BeHg3S4 (space group I-42m), (100) surface, 14.0 Å film | PBEsol | IP 6.29 eV
AsIn4N3 (space group P3m1, trigonal) | r²SCAN | volume 18.3 A^3/atom
Mg3RhCu2 (space group P-3m1) | PBEsol | computed energy gap 0.00 eV
Se4SnTl2Zn (space group I-42m, tetragonal), cadmium-on-zinc substitution, 1 in 4 | HSE06 | computed largest energy gap near the Fermi level 1.139 eV | computed energy gap between occupied and unoccupied states 1.139 eV
Cu5Pt2Rh (space group I4/mmm, tetragonal) | MACE-MPA-0 (machine-learned potential) | volume 13.3 A^3/atom
AuCo2Sc4 (space group R-3m, rhombohedral), (0001) surface, 14.2 Å film | HSE06 (remark: doubtful: it includes the strain energy of another functional's geometry) | surface energy σ 1.30 J m⁻²
MoS5SeTa2 (space group Cm, monoclinic), atomically thin sheet, 1 layer | MS1 | DOS within ~0.2 eV of EF 0.589 states/eV per atom
Sr4Bi2S (space group I4/mmm) | HSE06 | formation energy per atom -1.35 eV atom⁻¹
Ca3HfPd4 (space group P4/mmm, tetragonal), neutral palladium vacancy (8-fold site), 32-atom cell | OFR2 (remark: doubtful) | DOS within ~0.4 eV of EF 0.513 states/eV per atom
CaMgO6Ru2 (space group P312, trigonal) | PBEsol (remark: not the ground state) | bulk modulus B0 124 GPa
rubidium uranate (space group I4/mmm, tetragonal), (100) surface, 4.3 Å film | HSE06 | electron affinity 0.98 eV
CsTeSe3 (space group P21/c), (001) surface, 13.1 Å film | r²SCAN | IP 3.94 eV
ordered W0.5Mo0.5Ni (space group P4/mmm, tetragonal), zirconium-on-tungsten substitution, 1 in 8 | HSE06 (remark: doubtful: it includes the strain energy of another functional's geometry) | substitution energy -1.00 eV
B2Ta3 (space group P4/mbm, tetragonal), sodium-on-tantalum substitution (12-fold site), 1 in 18 | BEEF-vdW | DOS within ~0.4 eV of EF 0.326 states/eV per atom
Ag4Sn2Se5 (space group C2/m) | r²SCAN | DOS within ~0.4 eV of EF 0.458 states/eV per atom
Au2SnBi (space group Pmmn) | vdW-DF3-opt1 (remark: doubtful: it includes the strain energy of another functional's geometry) | formation energy per atom -0.12 eV atom⁻¹
ZrTiPdIn (space group P4mm), (110) surface, 8.5 Å film | PBEsol | surface energy σ 1.55 J m⁻²
AuNb3 (space group Pm-3n, cubic), antimony-on-niobium substitution, 8.33% Sb | PBEsol | DOS within ~0.4 eV of EF 0.961 states/eV per atom
In2GaPSb2 (space group P3m1), (11-20) surface, 8.7 Å film | WC | IP 4.66 eV
ordered Ta1.5Nb0.5O5 (space group P1, triclinic), neutral tantalum vacancy (site 1 of 3), 28-atom cell, from the pure elements | SevenNet-l3i5+D3(BJ) (machine-learned potential) | formation energy E_f 13.45 eV
AlC2HfTa2 (space group P6_3/mmc, hexagonal), boron-on-carbon substitution, 1 in 16 | PBEsol | DOS within ~0.4 eV of EF 0.273 states/eV per atom
zinc cobaltite (space group Fd-3m, cubic), neutral zinc antisite on the cobalt site, 28-atom cell, from the pure elements | r²SCAN | formation energy E_f 0.81 eV
La3O3Sb (space group C2/m, monoclinic) | TM (remark: doubtful: it includes the strain energy of another functional's geometry) | formation energy per atom -2.91 eV atom⁻¹
Sr3Ga2GeSi (space group C2), Zn substituting for Ge, 1 in 5 | PBEsol | DOS within ~0.4 eV of EF 0.392 states/eV per atom
Cu5Rh (space group R32, rhombohedral) | MACE-MPA-0 (machine-learned potential) | elastic stiffness c44 40.89 GPa | Poisson's ratio from the Hill-averaged bulk and shear moduli 0.350 | vL (polycrystal) 4.812 km/s | polycrystalline transverse sound velocity 2.310 km/s | Debye temperature ΘD from the average sound velocity 333.6 K
Au3GaSr (space group P4/nmm, tetragonal) | r²SCAN | formation energy per atom -0.62 eV atom⁻¹
ZrV4Ru5 (space group P4/mmm), neutral Zr-on-Ru antisite (14-fold site), 40-atom cell, from the pure elements | r2SCAN+rVV10 | formation energy E_f 0.88 eV
BaLaMgO6Ru (space group I-4, tetragonal), cesium-on-barium substitution, 1 in 4 | r²SCAN (remark: not the ground state) | unit cell dimension a 5.621 Å | cell parameter along the c axis 8.067 Å | ⟨dNN⟩ (dopant site, 12-fold coordination) 2.907 Å | volumetric strain based on volume per atom 0.639 %
Ge3Si (space group P21/m), (001) surface, 13.0 Å film, hydrogen-capped | HSE06 | computed Eg^dir 1.107 eV | E_surf with the bulk solid and H2 molecules as reference states 0.260 J m⁻²
Ag2MnGeS4 (space group I-4) | r²SCAN | unit cell dimension a 5.735 Å | cell parameter along the c axis 10.73 Å
As4Ca3Pd2 (space group C2/m, monoclinic) | MACE-MPA-0 (machine-learned potential) | Hill-averaged shear modulus GH 24.53 GPa | Hill Young's modulus EH 64.55 GPa | Poisson's ratio from the Hill-averaged bulk and shear moduli 0.316 | vL (polycrystal) 4.150 km/s | polycrystalline transverse sound velocity 2.154 km/s | Debye temperature ΘD from the average sound velocity 255.8 K
Si4Y3 (space group Cmcm, orthorhombic), gallium-on-silicon substitution (next to 3 Si and 6 Y), 12.5% Ga | LDA | DOS within ~0.4 eV of EF 0.467 states/eV per atom